First-principles data

compound  symmetry  case  functional  result
CaLa2RhO6  R-3  -  SevenNet-0 (machine-learned potential)  formation energy -2.57 eV/atom
Nb8Ni(100) surface  I4/mmm  14.3 Å thick  PBEsol  surface energy 2.78 J/m2
Sc5O2  P-1  neutral O-site vacancy, in the scandium-rich limit, using a cell of 28 atoms  PET-MAD-S 1.6 (machine-learned potential)  formation energy 0.32 eV
SnPbSi8Ge8C2  P1  -  GFN1-xTB (tight binding)  volume 21.0 Å³/atom